{"compound": "amorphous In-Ga-Zn oxide (In:Ga:Zn = 3:1:2)", "system": "O atom (neighbours Zn at 1.83 Å (which has 3 O), In at 2.07 Å (6 O), In at 2.08 Å (5 O); 2.52 Å from the defect) at an O vacancy holding two H (charge +1; as two H on metals; the missing O was bonded to 2 In, 1 Ga and 1 Zn; nearest metals In at 2.1 Å, In at 2.1 Å, Ga at 2.3 Å, Zn at 2.8 Å and Ga at 3.3 Å)", "method": "LAK on r²SCAN geometries", "remark": "a learned potential made the glass; this form is never the stable one in HSE06", "local s spin magnetization inside the PAW sphere [electrons]": 0.003, "p-orbital spin population in the atom's PAW sphere [electrons]": 0.129}
{"compound": "a-InGaZnO (In:Ga:Zn = 2:1:3)", "system": "Zn atom (neighbours O at 1.90, 1.94 and 2.09 Å; H at 1.70 Å; nearest metal In at 3.04 Å; 1.7 Å from the defect) at an O vacancy holding one H (charge 0; as H on metal; the missing O was bonded to 2 In and 1 Zn; nearest metals Zn at 1.8 Å, In at 2.1 Å, In at 2.3 Å, In at 3.4 Å and Zn at 3.4 Å)", "method": "DFT (r2SCAN)", "remark": "a learned potential made the glass; it may ionize in a larger cell; this form is never the stable one in HSE06", "local s spin magnetization inside the PAW sphere [electrons]": 0.010, "p-orbital spin population in the atom's PAW sphere [electrons]": 0.012, "d component of the site-projected spin magnetisation (PAW sphere) [electrons]": 0.004}
{"compound": "amorphous In-Ga-O with In:Ga = 1:2", "system": "Ga atom (neighbours O at 1.82, 1.88, 1.90 and 1.93 Å; H at 2.04 Å; nearest metal Ga at 2.87 Å; 2.04 Å from the defect) at interstitial H (charge 0; as H on metal; nearest metals Ga at 2.0 Å, Ga at 2.7 Å, Ga at 2.8 Å, Ga at 3.0 Å and Ga at 3.1 Å)", "method": "LAK on r²SCAN geometries", "remark": "a learned potential made the glass; this form is never the stable one in HSE06", "local s spin magnetization inside the PAW sphere [electrons]": -0.007, "p-orbital spin population in the atom's PAW sphere [electrons]": 0.004, "d component of the site-projected spin magnetisation (PAW sphere) [electrons]": 0.018}
{"compound": "low-density non-crystalline InGaZnO4 (mass density 5.53 g/cm³)", "system": "In atom (neighbours O at 2.06, 2.08, 2.12, 2.21, 2.34 and 2.44 Å; nearest metal Ga at 3.06 Å; 2.89 Å from the defect) at interstitial H (charge 0; as H on metal; nearest metals Zn at 1.8 Å, In at 2.4 Å, Zn at 2.5 Å, In at 2.9 Å and Ga at 3.2 Å)", "method": "LAK on r²SCAN geometries", "remark": "a learned potential made the glass; this form is never the stable one in HSE06", "local s spin magnetization inside the PAW sphere [electrons]": -0.001, "p-orbital spin population in the atom's PAW sphere [electrons]": -0.001, "d component of the site-projected spin magnetisation (PAW sphere) [electrons]": 0.000}
{"compound": "amorphous In-Ga-Zn oxide (In:Ga:Zn = 1:4:1)", "system": "Ga atom (neighbours O at 1.87, 1.89 and 1.90 Å; nearest metal Ga at 3.06 Å; 1.75 Å from the defect) with the most spin in its sphere at an O vacancy (charge +1; the missing O was bonded to 1 In and 2 Ga; nearest metals Ga at 1.8 Å, Ga at 2.0 Å, In at 3.1 Å, Ga at 3.2 Å and Zn at 3.3 Å)", "method": "LAK on r²SCAN geometries", "remark": "a learned potential made the glass; this form is never the stable one in HSE06", "local s spin magnetization inside the PAW sphere [electrons]": 0.143, "p-orbital spin population in the atom's PAW sphere [electrons]": 0.109, "d component of the site-projected spin magnetisation (PAW sphere) [electrons]": 0.007}
{"compound": "a-InGaZnO (In:Ga:Zn = 3:2:1)", "system": "In atom (neighbours O at 2.09, 2.09, 2.12, 2.20 and 2.47 Å; nearest metal Ga at 3.07 Å; 2.7 Å from the defect) at an O vacancy (charge +1; the missing O was bonded to 3 In and 1 Ga; nearest metals In at 1.6 Å, Ga at 2.0 Å, In at 2.5 Å, In at 2.7 Å and Zn at 3.3 Å)", "method": "DFT (r2SCAN)", "remark": "a learned potential made the glass; it may ionize in a larger cell; this form is never the stable one in HSE06", "local s spin magnetization inside the PAW sphere [electrons]": 0.007, "p-orbital spin population in the atom's PAW sphere [electrons]": 0.000, "d component of the site-projected spin magnetisation (PAW sphere) [electrons]": 0.000}
{"compound": "amorphous Ga-Zn-O with Ga:Zn = 5:1", "system": "Ga atom (neighbours O at 1.81, 1.84, 1.85 and 1.86 Å; nearest metal Ga at 2.82 Å; 2.36 Å from the defect) at an O vacancy holding two H (charge +1; as two H on metals; the missing O was bonded to 2 Ga and 2 Zn; nearest metals Ga at 2.0 Å, Zn at 2.0 Å, Zn at 2.3 Å, Ga at 2.4 Å and Ga at 3.3 Å)", "method": "LAK on r²SCAN geometries", "remark": "a learned potential made the glass; this form is never the stable one in HSE06", "local s spin magnetization inside the PAW sphere [electrons]": -0.001, "p-orbital spin population in the atom's PAW sphere [electrons]": -0.002, "d component of the site-projected spin magnetisation (PAW sphere) [electrons]": 0.002}
{"compound": "amorphous In-Zn oxide (In:Zn = 1:2)", "system": "Zn atom (neighbours O at 1.95, 1.99 and 2.00 Å; H at 1.64 and 1.85 Å; nearest metal Zn at 2.80 Å; 1.64 Å from the defect) at an O vacancy holding two H (charge +1; as two H on metals; the missing O was bonded to 1 In and 3 Zn; nearest metals Zn at 1.7 Å, In at 1.9 Å, Zn at 2.2 Å, Zn at 2.7 Å and In at 3.2 Å)", "method": "HSE06 on r²SCAN geometries", "remark": "a learned potential made the glass; this form is never the stable one in HSE06", "local s spin magnetization inside the PAW sphere [electrons]": -0.012, "p-orbital spin population in the atom's PAW sphere [electrons]": -0.002, "d component of the site-projected spin magnetisation (PAW sphere) [electrons]": 0.087}
{"compound": "amorphous Ga-Zn-O with Ga:Zn = 1:1", "system": "Ga atom (neighbours O at 1.87, 1.88, 1.98 and 2.04 Å; nearest metal Ga at 2.80 Å; 1.64 Å from the defect) at an O vacancy (charge +1; the missing O was bonded to 1 Ga and 2 Zn; nearest metals Ga at 1.6 Å, Zn at 1.9 Å, Zn at 1.9 Å, Zn at 3.4 Å and Zn at 3.5 Å)", "method": "DFT (r2SCAN)", "remark": "a learned potential made the glass; this form is never the stable one in HSE06", "local s spin magnetization inside the PAW sphere [electrons]": 0.034, "p-orbital spin population in the atom's PAW sphere [electrons]": 0.033, "d component of the site-projected spin magnetisation (PAW sphere) [electrons]": 0.010}
{"compound": "amorphous In-Zn-O with In:Zn = 1:1", "system": "O atom (neighbours In at 2.13 Å (which has 5 O), In at 2.14 Å (6 O), In at 2.18 Å (4 O), Zn at 2.23 Å (4 O); 2.82 Å from the defect) at an O vacancy (charge +1; the missing O was bonded to 3 In and 1 Zn; nearest metals In at 2.1 Å, In at 2.5 Å, Zn at 2.6 Å, In at 2.9 Å and Zn at 3.4 Å)", "method": "DFT (r2SCAN)", "remark": "a learned potential made the glass; it may ionize in a larger cell; this form is never the stable one in HSE06", "local s spin magnetization inside the PAW sphere [electrons]": 0.007, "p-orbital spin population in the atom's PAW sphere [electrons]": 0.054}
{"compound": "a-InGaZnO (In:Ga:Zn = 2:1:2)", "system": "O atom (neighbours Ga at 1.86 Å (which has 4 O), Zn at 1.94 Å (3 O), Zn at 2.05 Å (4 O), Zn at 2.06 Å (4 O); 2.91 Å from the defect) at an O vacancy (charge +1; the missing O was bonded to 2 In and 2 Zn; nearest metals Zn at 1.8 Å, Zn at 1.9 Å, In at 2.2 Å, In at 2.6 Å and Ga at 3.3 Å)", "method": "HSE06 on r²SCAN geometries", "remark": "a learned potential made the glass; it may ionize in a larger cell; this form is never the stable one in HSE06", "local s spin magnetization inside the PAW sphere [electrons]": 0.007, "p-orbital spin population in the atom's PAW sphere [electrons]": 0.043}
{"compound": "a-InGaZnO (In:Ga:Zn = 2:3:1)", "system": "Ga atom (neighbours O at 1.84, 1.87, 1.88 and 1.88 Å; nearest metal Ga at 3.23 Å; 4.31 Å from the defect) at an O vacancy holding one H (charge 0; as H on metal; the missing O was bonded to 2 In and 2 Ga; nearest metals In at 1.7 Å, Zn at 1.8 Å, Ga at 2.2 Å, Ga at 3.2 Å and Ga at 3.6 Å)", "method": "DFT (r2SCAN)", "remark": "a learned potential made the glass; it may ionize in a larger cell; this form is never the stable one in HSE06", "local s spin magnetization inside the PAW sphere [electrons]": 0.006, "p-orbital spin population in the atom's PAW sphere [electrons]": 0.004, "d component of the site-projected spin magnetisation (PAW sphere) [electrons]": 0.001}
{"compound": "a-InGaZnO (In:Ga:Zn = 2:1:1)", "system": "In atom (neighbours O at 2.10, 2.13, 2.15, 2.24 and 2.32 Å; nearest metal Ga at 3.04 Å; 2.23 Å from the defect) with the most spin in its sphere at an O vacancy (charge +1; the missing O was bonded to 2 In and 2 Zn; nearest metals Zn at 2.2 Å, In at 2.2 Å, In at 2.3 Å, Zn at 2.5 Å and Zn at 3.5 Å)", "method": "LAK on r²SCAN geometries", "remark": "a learned potential made the glass; it may ionize in a larger cell; this form is never the stable one in HSE06", "local s spin magnetization inside the PAW sphere [electrons]": 0.042, "p-orbital spin population in the atom's PAW sphere [electrons]": 0.024, "d component of the site-projected spin magnetisation (PAW sphere) [electrons]": 0.005}
{"compound": "amorphous Ga-Zn-O with Ga:Zn = 2:1", "system": "Ga atom (neighbours O at 1.81, 1.87, 1.99 and 2.02 Å; nearest metal Ga at 3.05 Å; 1.84 Å from the defect) at an O vacancy (charge +1; the missing O was bonded to 3 Ga; nearest metals Ga at 1.8 Å, Ga at 1.8 Å, Ga at 2.6 Å, Ga at 3.5 Å and Ga at 3.5 Å)", "method": "LAK on r²SCAN geometries", "remark": "a learned potential made the glass; this form is never the stable one in HSE06", "local s spin magnetization inside the PAW sphere [electrons]": 0.011, "p-orbital spin population in the atom's PAW sphere [electrons]": 0.016, "d component of the site-projected spin magnetisation (PAW sphere) [electrons]": 0.007}
{"compound": "amorphous Ga-Zn-O with Ga:Zn = 1:5", "system": "O atom (neighbours Zn at 1.91 Å (which has 3 O), Zn at 1.93 Å (3 O), Zn at 2.01 Å (3 O), Zn at 2.03 Å (4 O); 2.99 Å from the defect) at an O vacancy (charge +1; the missing O was bonded to 5 Zn; nearest metals Zn at 2.2 Å, Zn at 2.2 Å, Zn at 2.3 Å, Zn at 2.4 Å and Zn at 2.7 Å)", "method": "HSE06 on r²SCAN geometries", "remark": "a learned potential made the glass; it may ionize in a larger cell; this form is never the stable one in HSE06", "local s spin magnetization inside the PAW sphere [electrons]": 0.010, "p-orbital spin population in the atom's PAW sphere [electrons]": 0.037}
{"compound": "amorphous In-Zn-O with In:Zn = 2:1", "system": "O atom (neighbours Zn at 1.93 Å (which has 4 O), Zn at 2.01 Å (4 O), In at 2.19 Å (6 O), In at 2.34 Å (6 O); 2.45 Å from the defect) at interstitial H (charge 0; as H on metal; nearest metals Zn at 1.7 Å, Zn at 2.4 Å, In at 2.8 Å, In at 3.1 Å and Zn at 3.2 Å)", "method": "DFT (r2SCAN)", "remark": "a learned potential made the glass; the structure isn't a minimum in HSE06; this form is never the stable one in HSE06", "local s spin magnetization inside the PAW sphere [electrons]": 0.004, "p-orbital spin population in the atom's PAW sphere [electrons]": 0.070}
{"compound": "a-InGaZnO (In:Ga:Zn = 5:1:3)", "system": "Ga atom (neighbours O at 1.80, 1.83 and 1.90 Å; H at 1.68 Å; nearest metal Zn at 3.16 Å; 1.68 Å from the defect) at an O vacancy holding one H (charge 0; as H on metal; the missing O was bonded to 2 In, 1 Ga and 1 Zn; nearest metals Ga at 2.0 Å, In at 2.1 Å, In at 2.2 Å, Zn at 2.4 Å and In at 3.4 Å)", "method": "DFT (r2SCAN)", "remark": "a learned potential made the glass; this form is never the stable one in HSE06", "local s spin magnetization inside the PAW sphere [electrons]": 0.005, "p-orbital spin population in the atom's PAW sphere [electrons]": 0.013, "d component of the site-projected spin magnetisation (PAW sphere) [electrons]": 0.004}
{"compound": "a-InGaZnO (In:Ga:Zn = 1:3:6)", "system": "Zn atom (neighbours O at 1.94, 1.96 and 2.05 Å; nearest metal Zn at 2.81 Å; 1.9 Å from the defect) with the most spin in its sphere at an O vacancy holding one H (charge 0; as H on metal; the missing O was bonded to 1 In, 1 Ga and 2 Zn; nearest metals Zn at 1.7 Å, Zn at 1.9 Å, Ga at 2.2 Å, In at 2.3 Å and Zn at 2.8 Å)", "method": "DFT (r2SCAN)", "remark": "a learned potential made the glass; it may ionize in a larger cell; this form is never the stable one in HSE06", "local s spin magnetization inside the PAW sphere [electrons]": 0.077, "p-orbital spin population in the atom's PAW sphere [electrons]": 0.052, "d component of the site-projected spin magnetisation (PAW sphere) [electrons]": -0.003}
{"compound": "amorphous Ga2O3", "system": "O atom (neighbours Ga at 1.83 Å (which has 4 O), Ga at 1.92 Å (3 O), Ga at 2.04 Å (5 O), Ga at 2.29 Å (6 O); 2.67 Å from the defect) at an O vacancy (charge +1; the missing O was bonded to 3 Ga; nearest metals Ga at 1.9 Å, Ga at 2.4 Å, Ga at 3.0 Å, Ga at 3.2 Å and Ga at 3.7 Å)", "method": "DFT (r2SCAN)", "remark": "a learned potential made the glass; this form is never the stable one in HSE06", "local s spin magnetization inside the PAW sphere [electrons]": 0.008, "p-orbital spin population in the atom's PAW sphere [electrons]": 0.064}
{"compound": "a-InGaZnO (In:Ga:Zn = 1:2:1)", "system": "Zn atom (neighbours O at 1.90, 1.94 and 1.99 Å; nearest metal Zn at 2.91 Å; 1.95 Å from the defect) at an O vacancy holding one H (charge 0; as H on metal; the missing O was bonded to 2 In, 1 Ga and 1 Zn; nearest metals In at 1.7 Å, Zn at 1.9 Å, Ga at 2.5 Å, In at 2.7 Å and Zn at 3.9 Å)", "method": "LAK on r²SCAN geometries", "remark": "a learned potential made the glass; this form is never the stable one in HSE06", "local s spin magnetization inside the PAW sphere [electrons]": 0.042, "p-orbital spin population in the atom's PAW sphere [electrons]": 0.047, "d component of the site-projected spin magnetisation (PAW sphere) [electrons]": 0.008}
{"compound": "amorphous In-Ga-O with In:Ga = 1:5", "system": "In atom (neighbours O at 2.13, 2.16, 2.20, 2.25 and 2.39 Å; nearest metal Ga at 3.00 Å; 2.0 Å from the defect) with the most spin in its sphere at an O vacancy (charge +1; the missing O was bonded to 1 In and 2 Ga; nearest metals In at 2.0 Å, Ga at 2.0 Å, Ga at 3.1 Å, Ga at 3.1 Å and Ga at 3.5 Å)", "method": "LAK on r²SCAN geometries", "remark": "a learned potential made the glass; this form is never the stable one in HSE06", "local s spin magnetization inside the PAW sphere [electrons]": 0.102, "p-orbital spin population in the atom's PAW sphere [electrons]": 0.057, "d component of the site-projected spin magnetisation (PAW sphere) [electrons]": 0.006}
{"compound": "amorphous In-Ga-Zn oxide (In:Ga:Zn = 5:1:6)", "system": "Ga atom (neighbours O at 1.82, 1.90, 1.94 and 1.96 Å; H at 1.78 Å; nearest metal Zn at 3.11 Å; 1.78 Å from the defect) at interstitial H (charge 0; as H on metal; nearest metals Ga at 1.8 Å, Zn at 2.6 Å, Zn at 2.7 Å, Ga at 2.7 Å and In at 3.1 Å)", "method": "DFT (r2SCAN)", "remark": "a learned potential made the glass; this form is never the stable one in HSE06", "local s spin magnetization inside the PAW sphere [electrons]": -0.007, "p-orbital spin population in the atom's PAW sphere [electrons]": 0.001, "d component of the site-projected spin magnetisation (PAW sphere) [electrons]": 0.022}
{"compound": "amorphous Ga-Zn oxide (Ga:Zn = 1:2)", "system": "Zn atom (neighbours O at 1.96, 1.98, 1.99 and 2.02 Å; nearest metal Zn at 2.91 Å; 2.9 Å from the defect) at interstitial H (charge 0; as H on metal; nearest metals Zn at 1.6 Å, Zn at 1.7 Å, Ga at 2.6 Å, Zn at 2.7 Å and Zn at 2.9 Å)", "method": "HSE06 on r²SCAN geometries", "remark": "a learned potential made the glass; the structure isn't a minimum in HSE06; this form is never the stable one in HSE06", "local s spin magnetization inside the PAW sphere [electrons]": -0.002, "p-orbital spin population in the atom's PAW sphere [electrons]": -0.003, "d component of the site-projected spin magnetisation (PAW sphere) [electrons]": 0.003}
{"compound": "amorphous In-Zn-O with In:Zn = 5:1", "system": "In atom (neighbours O at 2.10, 2.12, 2.15, 2.18 and 2.22 Å; nearest metal In at 3.20 Å; 3.93 Å from the defect) at an O vacancy (charge +1; the missing O was bonded to 3 In; nearest metals In at 2.1 Å, In at 2.5 Å, In at 2.6 Å, In at 3.1 Å and In at 3.3 Å)", "method": "LAK on r²SCAN geometries", "remark": "a learned potential made the glass; it may ionize in a larger cell; this form is never the stable one in HSE06", "local s spin magnetization inside the PAW sphere [electrons]": 0.004, "p-orbital spin population in the atom's PAW sphere [electrons]": 0.000, "d component of the site-projected spin magnetisation (PAW sphere) [electrons]": 0.000}